Computed values

crystal  symmetry  system  method  remark  result
MgSnZn2O4  No. 8  point defect Cd_Zn (site 2 of 2), on 1 of 8 sublattice sites  r2SCAN  doubtful: it includes the strain energy of another functional's geometry  energy of substitution 0.60 eV
(11-20)-oriented PtNiAgAl3 surface  No. 156  d_slab = 4.3 Å  r2SCAN  -  surface energy σ 1.52 J/m^2
ScSe2  -  point defect Zr_Sc in a sheet, on 1 of 12 sublattice sites  r2SCAN  -  CBM depth below vacuum 5.02 eV
Fe13Ge3  No. 221  point defect In_Fe (site 4 of 4), on 1 of 26 sublattice sites  r2SCAN  -  density of states N(E) averaged over approximately E_F ± 0.4 eV 0.588 states/eV per atom; spin polarization near E_F -39.43 %; M_tot per cell 63.72 Bohr magnetons; maximum spin magnetic moment on a single atom 2.922 Bohr magnetons